First-principles data

crystal  symmetry  case  method  result
MgRuP₂  R3m  -  DFT-PBE  D(E) averaged from about 0.2 eV below to about 0.2 eV above EF 0.874 states/eV per atom; mean Fermi speed 3.354 10⁵ m/s
SnSi3C2Ge2  Pmm2  +1% biaxial strain in the (001) plane  rev-vdW-DF2  D(E) averaged from about 0.2 eV below to about 0.2 eV above EF 0.219 states/eV per atom
TaMoIrCo₅  Amm2  (001)-plane biaxial strain: +3%  DFT (LDA)  D(E) averaged from about 0.2 eV below to about 0.2 eV above EF 1.015 states/eV per atom; spin polarization near EF 6.75 %; largest on-site spin moment 0.426 μB
Ba2InBi  Amm2  +1.2% shear strain between [100] and [001]  DFT-PBE  D(E) averaged from about 0.2 eV below to about 0.2 eV above EF 0.641 states/eV per atom; mean Fermi speed 3.075 10⁵ m/s; ΔE vs. the undeformed cell 0.193 meV per atom; σ_shear 0.122 GPa
VMoS₂Se₂  P6̄m2  (0001)-plane biaxial strain: +2.4%  DFT (LDA)  D(E) averaged from about 0.2 eV below to about 0.2 eV above EF 0.395 states/eV per atom; spin polarization near EF -14.42 %; largest on-site spin moment 0.585 μB
LiMoN₂  R3m  (101̄0)-plane biaxial strain: -1%  DFT-PBEsol  D(E) averaged from about 0.2 eV below to about 0.2 eV above EF 0.623 states/eV per atom; mean Fermi speed 3.025 10⁵ m/s
NbTi₃Si₂Ge₂  Pmmm  sheared by +2.25% between the [001] and [010] axes  PW91  D(E) averaged from about 0.2 eV below to about 0.2 eV above EF 0.605 states/eV per atom
Nb₂Si₃C₄Ge  R3m  -  rev-vdW-DF2  D(E) averaged from about 0.2 eV below to about 0.2 eV above EF 0.504 states/eV per atom